Relaxed structures from a DFT study of Ru(dmbd)(CO)3 adsorbed on Al-terminated RuAl(100) precovered with 1.2 dmbd per nm²

They can include metastable forms and reference structures, such as a clean host or a free molecule. Learned potentials proposed many of the starting structures, and made any amorphous part.

A slab (Al72C21H30O3Ru55), relaxed in rev-vdW-DF2 with the first 72 atoms held:
181
Lattice="12.6974 0 0 0 12.6974 0 0 0 30" pbc="T T F"
Al 0 0 6
Al 4.233 0 6
Al 8.465 0 6
Al 2.116 2.116 6
Al 6.349 2.116 6
Al 10.581 2.116 6
Al 0 4.233 6
Al 4.233 4.233 6
Al 8.465 4.233 6
Al 2.116 6.349 6
Al 6.349 6.349 6
Al 10.581 6.349 6
Al 0 8.465 6
Al 4.233 8.465 6
Al 8.465 8.465 6
Al 2.116 10.581 6
Al 6.349 10.581 6
Al 10.581 10.581 6
Ru 2.116 0 7.496
Ru 6.349 0 7.496
Ru 10.581 0 7.496
Ru 0 2.116 7.496
Ru 4.233 2.116 7.496
Ru 8.465 2.116 7.496
Ru 2.116 4.233 7.496
Ru 6.349 4.233 7.496
Ru 10.581 4.233 7.496
Ru 0 6.349 7.496
Ru 4.233 6.349 7.496
Ru 8.465 6.349 7.496
Ru 2.116 8.465 7.496
Ru 6.349 8.465 7.496
Ru 10.581 8.465 7.496
Ru 0 10.581 7.496
Ru 4.233 10.581 7.496
Ru 8.465 10.581 7.496
Al 0 0 8.993
Al 4.233 0 8.993
Al 8.465 0 8.993
Al 2.116 2.116 8.993
Al 6.349 2.116 8.993
Al 10.581 2.116 8.993
Al 0 4.233 8.993
Al 4.233 4.233 8.993
Al 8.465 4.233 8.993
Al 2.116 6.349 8.993
Al 6.349 6.349 8.993
Al 10.581 6.349 8.993
Al 0 8.465 8.993
Al 4.233 8.465 8.993
Al 8.465 8.465 8.993
Al 2.116 10.581 8.993
Al 6.349 10.581 8.993
Al 10.581 10.581 8.993
Ru 2.116 0 10.489
Ru 6.349 0 10.489
Ru 10.581 0 10.489
Ru 0 2.116 10.489
Ru 4.233 2.116 10.489
Ru 8.465 2.116 10.489
Ru 2.116 4.233 10.489
Ru 6.349 4.233 10.489
Ru 10.581 4.233 10.489
Ru 0 6.349 10.489
Ru 4.233 6.349 10.489
Ru 8.465 6.349 10.489
Ru 2.116 8.465 10.489
Ru 6.349 8.465 10.489
Ru 10.581 8.465 10.489
Ru 0 10.581 10.489
Ru 4.233 10.581 10.489
Ru 8.465 10.581 10.489
Al 2.128 2.129 11.949
Al 8.469 0.006 11.991
Al 6.358 2.125 11.991
Al 10.56 2.109 11.972
Al 4.239 4.217 11.953
Al 8.464 4.223 11.974
Al 12.694 4.249 11.951
Al 6.36 6.339 11.978
Al 10.58 6.348 11.972
Al 2.107 6.367 11.984
Al 0.009 8.465 11.97
Al 4.224 8.46 11.961
Al 8.462 8.46 11.963
Al 2.107 10.561 11.966
Al 6.355 10.588 11.959
Al 10.586 10.592 11.962
Al 4.249 12.692 11.966
Al 12.671 12.693 11.964
Ru 2.111 12.692 13.431
Ru 6.359 0.032 13.537
Ru 4.252 2.074 13.529
Ru 12.685 2.109 13.472
Ru 6.354 4.235 13.527
Ru 10.582 4.223 13.516
Ru 2.114 4.259 13.501
Ru 4.234 6.353 13.468
Ru 6.328 8.436 13.507
Ru 10.582 8.468 13.514
Ru 0.015 10.611 13.522
Ru 4.218 10.563 13.473
Ru 8.467 10.607 13.511
Ru 10.572 0.017 13.568
Ru 8.453 2.074 13.564
Ru 8.432 6.343 13.572
Ru 0.034 6.36 13.568
Ru 2.137 8.473 13.562
Al 2.108 2.1 14.727
Al 0.012 4.215 14.749
Al 4.232 4.215 14.709
Al 6.323 10.58 14.72
Al 8.461 4.193 14.787
Al 10.582 6.343 14.765
Al 0.015 8.501 14.772
Al 8.443 8.494 14.755
Al 10.593 10.598 14.764
Al 0.055 0.025 14.9
Al 10.572 2.125 14.87
Al 4.237 8.447 14.89
Al 2.123 10.622 14.913
Al 4.231 12.646 14.879
Al 6.272 6.346 15.024
Al 2.196 6.358 15.017
Al 6.35 2.134 15.051
Al 8.441 12.687 15.088
C 2.393 11.911 16.494
O 3.591 12.408 16.633
O 11.134 1.908 16.818
C 12.025 1.114 17.02
C 2.717 6.427 17.028
C 5.787 6.558 17.019
C 6.235 2.053 17.084
H 7.032 12.176 17.123
C 8.096 12.495 17.118
H 3.274 5.494 17.221
H 5.682 1.112 17.277
H 1.925 2.912 17.327
H 5.32 5.606 17.325
C 3.504 7.646 17.322
C 4.895 7.726 17.275
H 6.618 9.033 17.338
H 5.565 2.881 17.381
H 1.67 8.784 17.452
H 8.689 11.637 17.483
H 1.792 6.411 17.629
H 6.722 6.673 17.595
H 5.092 9.906 17.611
Ru 0.779 0.149 17.677
C 5.616 8.956 17.791
H 3.112 9.774 17.755
H 3.095 1.603 17.886
C 2.074 1.988 17.902
C 7.498 2.099 17.867
C 2.681 8.775 17.891
C 12.5 11.239 17.912
C 8.32 1.008 17.954
H 7.468 4.248 17.987
O 11.888 10.27 18.104
H 10.232 0.25 18.649
C 7.744 3.384 18.616
H 0.088 3.622 18.593
H 8.789 3.519 18.928
H 5.77 8.866 18.882
H 3.222 12.649 18.938
C 9.408 0.893 18.991
H 2.555 8.609 18.977
C 1.235 1.857 19.057
H 9.834 1.858 19.297
C 2.23 12.344 19.275
C 0.304 2.97 19.452
H 7.109 3.455 19.52
H 2.187 11.348 19.724
C 1.29 0.614 19.775
H 8.996 0.411 19.898
H 12.05 2.613 19.865
H 0.794 3.593 20.22
H 12.101 0.739 20.863
C 0.415 0.324 20.963
H 0.328 11.938 21.117
H 0.867 0.753 21.874

A slab (Al72C21H30O3Ru55), relaxed in rev-vdW-DF2 with the first 72 atoms held:
181
Lattice="12.6974 0 0 0 12.6974 0 0 0 30" pbc="T T F"
Al 0 0 6
Al 4.233 0 6
Al 8.465 0 6
Al 2.116 2.116 6
Al 6.349 2.116 6
Al 10.581 2.116 6
Al 0 4.233 6
Al 4.233 4.233 6
Al 8.465 4.233 6
Al 2.116 6.349 6
Al 6.349 6.349 6
Al 10.581 6.349 6
Al 0 8.465 6
Al 4.233 8.465 6
Al 8.465 8.465 6
Al 2.116 10.581 6
Al 6.349 10.581 6
Al 10.581 10.581 6
Ru 2.116 0 7.496
Ru 6.349 0 7.496
Ru 10.581 0 7.496
Ru 0 2.116 7.496
Ru 4.233 2.116 7.496
Ru 8.465 2.116 7.496
Ru 2.116 4.233 7.496
Ru 6.349 4.233 7.496
Ru 10.581 4.233 7.496
Ru 0 6.349 7.496
Ru 4.233 6.349 7.496
Ru 8.465 6.349 7.496
Ru 2.116 8.465 7.496
Ru 6.349 8.465 7.496
Ru 10.581 8.465 7.496
Ru 0 10.581 7.496
Ru 4.233 10.581 7.496
Ru 8.465 10.581 7.496
Al 0 0 8.993
Al 4.233 0 8.993
Al 8.465 0 8.993
Al 2.116 2.116 8.993
Al 6.349 2.116 8.993
Al 10.581 2.116 8.993
Al 0 4.233 8.993
Al 4.233 4.233 8.993
Al 8.465 4.233 8.993
Al 2.116 6.349 8.993
Al 6.349 6.349 8.993
Al 10.581 6.349 8.993
Al 0 8.465 8.993
Al 4.233 8.465 8.993
Al 8.465 8.465 8.993
Al 2.116 10.581 8.993
Al 6.349 10.581 8.993
Al 10.581 10.581 8.993
Ru 2.116 0 10.489
Ru 6.349 0 10.489
Ru 10.581 0 10.489
Ru 0 2.116 10.489
Ru 4.233 2.116 10.489
Ru 8.465 2.116 10.489
Ru 2.116 4.233 10.489
Ru 6.349 4.233 10.489
Ru 10.581 4.233 10.489
Ru 0 6.349 10.489
Ru 4.233 6.349 10.489
Ru 8.465 6.349 10.489
Ru 2.116 8.465 10.489
Ru 6.349 8.465 10.489
Ru 10.581 8.465 10.489
Ru 0 10.581 10.489
Ru 4.233 10.581 10.489
Ru 8.465 10.581 10.489
Al 4.239 0.008 11.976
Al 8.464 0.002 11.971
Al 12.688 0.012 11.978
Al 2.109 2.138 11.964
Al 6.347 2.101 11.953
Al 10.583 2.115 11.97
Al 0.002 4.225 11.999
Al 4.216 4.228 11.986
Al 8.485 4.233 11.976
Al 10.583 6.333 11.964
Al 2.12 6.351 11.972
Al 6.348 6.356 11.962
Al 0.002 8.459 11.954
Al 4.235 8.465 11.959
Al 8.462 8.46 11.952
Al 2.118 10.578 11.959
Al 6.346 10.579 11.962
Al 10.581 10.588 11.956
Ru 2.114 0.002 13.459
Ru 10.613 0.009 13.548
Ru 4.225 2.119 13.528
Ru 8.478 2.139 13.515
Ru 12.676 2.125 13.537
Ru 6.353 4.239 13.45
Ru 0.011 6.318 13.521
Ru 4.243 6.328 13.523
Ru 8.456 6.323 13.521
Ru 6.355 8.442 13.524
Ru 2.116 8.482 13.515
Ru 10.578 8.457 13.502
Ru 0.016 10.602 13.506
Ru 4.214 10.607 13.521
Ru 8.464 10.576 13.525
Ru 6.31 12.688 13.546
Ru 10.582 4.21 13.553
Ru 2.123 4.262 13.55
Al 8.462 0.02 14.746
Al 2.096 2.135 14.737
Al 6.351 2.135 14.724
Al 0 8.464 14.73
Al 4.232 8.464 14.736
Al 10.593 6.318 14.768
Al 8.47 8.437 14.758
Al 6.326 10.564 14.764
Al 10.603 10.585 14.755
Al 10.567 2.1 14.889
Al 6.342 6.298 14.888
Al 2.139 6.383 14.851
Al 2.112 10.618 14.881
Al 0.065 0.001 14.995
Al 4.15 0.013 15.018
Al 4.294 4.236 15.013
Al 8.421 4.234 14.995
Al 0.004 4.225 15.064
O 10.678 2.188 16.828
O 1.926 6.35 16.777
C 4.849 4.44 17.006
C 7.936 4.356 17.005
C 0.545 12.509 16.997
C 3.622 12.534 17.015
H 1.057 0.757 17.237
H 7.404 3.42 17.244
C 5.736 5.616 17.248
H 3.1 0.775 17.271
C 11.476 2.977 17.311
H 5.334 3.488 17.283
C 1.187 5.495 17.251
C 7.13 5.566 17.265
H 8.956 6.718 17.337
H 4.566 10.111 17.328
H 12.304 10.096 17.341
C 1.389 11.319 17.26
C 2.784 11.329 17.262
H 4.02 6.926 17.361
H 7.5 7.728 17.519
H 8.877 4.382 17.578
H 3.929 4.537 17.607
H 5.558 7.779 17.643
H 1.097 9.146 17.571
H 3.079 9.169 17.611
H 4.542 12.484 17.622
H 12.31 12.465 17.583
C 7.938 6.747 17.754
C 5.022 6.833 17.796
C 0.621 10.117 17.771
C 3.561 10.142 17.783
Ru 12.626 4.314 17.878
C 11.501 5.67 18.604
H 1.293 2.028 18.729
H 4.881 6.71 18.887
H 8.05 6.693 18.852
H 0.498 10.2 18.867
H 3.708 10.248 18.874
C 1.39 3.069 19.034
H 2.399 3.48 18.96
O 10.929 6.557 19.092
C 0.492 3.609 19.986
H 0.447 0.897 20.303
H 10.339 3.96 20.331
H 1.759 5.325 20.367
C 12.112 2.748 20.567
C 12.25 1.413 20.653
C 0.966 4.753 20.867
H 11.461 0.797 21.087
C 10.884 3.42 21.122
H 0.163 5.452 21.134
H 10.205 2.684 21.571
H 1.375 4.343 21.809
H 11.14 4.161 21.895
